Calculated properties

At the one-shot HSE06 on r2SCAN+rVV10 orbitals and geometries level, a free-standing (111) film of 5 cation layers cut from monoclinic (P21/c) Hf0.5Zr0.5O2 (Hf and Zr in alternate planes, with 2 × (O replaced by 2 F) on each face per 49 Å² cell) (remark: not checked against measurements; the k-mesh can miss a band edge) shows a bulk-based electron affinity of the surface with the higher vacuum level of 3.80 eV and an electron affinity from the bulk CBM at the surface with the lower vacuum level of 3.75 eV.
At the HSE06 on r2SCAN+rVV10 geometries level, an unsupported (001) nanosheet comprising 3 cationic layers of t-HfO2 (P42/nmc) (Miller indices referred to a 3.6 × 3.6 × 5.2 Å cell, clean surface, symmetry-constrained) (remark: not checked against measurements; keeps its phase only while its symmetry is held; the k-mesh can miss a band edge) shows an electron affinity measured from the bulk EC to the mean of the two surface vacuum levels of 2.55 eV.
At the r2SCAN+rVV10 level, a free-standing (010) film of 6 cation layers cut from polar orthorhombic (Pca21) ZrO2 (polar axis c, with 1 × (O replaced by NH) on each face per 27 Å² cell) (remark: not checked against measurements; sensitive to the arrangement of H; the k-mesh can miss a band edge) shows an electron affinity measured from the bulk EC to the mean of the two surface vacuum levels of 2.43 eV.